Computed values

| Formula | System | Method | Remark | log₁₀[k(25 °C)/s⁻¹] for the barrier-crossing step | log₁₀[k(250 °C)/s⁻¹] for the barrier-crossing step | log₁₀[k(600 °C)/s⁻¹] for the barrier-crossing step |
|---|---|---|---|---|---|---|
| Si(110), with one H on each top Si atom | etch step (*Si)(*SiH)SiCl2 → the surface without it + SiCl2(g) (SiCl2 leaving; once the site has reacted with 1 HCl), 1.25 nm² cell | transition-state theory on RPBE//r²SCAN+rVV10 | r2SCAN+rVV10 missed its lab check on barriers | -1.0 | 5.5 | 8.9 |